DFT results

Calculations on ZrTi2PdO (space group I4/mcm) with OFR2 yield a density of states N(E) averaged over approximately EF ± 0.2 eV of 0.836 states/eV per atom. Calculations on La4Sc2O9 (space group Cm) with DFT-LDA yield a calculated energy gap of 3.02 eV.